| compound | symmetry | case | theory | work function [eV] |
|---|---|---|---|---|
| U2CoAl4Ge2 | I4/mmm | (001) surface | r²SCAN | 2.53 |
| LaYO2 | R-3m, #166 | (10-11) slab | r²SCAN | 2.84 |
| Mg4CuIn3 | P4/mmm, #123 | (103) slab | r²SCAN | 3.86 |
| Fe5Ir7 | Cmmm, #65 | (201) slab | r²SCAN | 5.22 |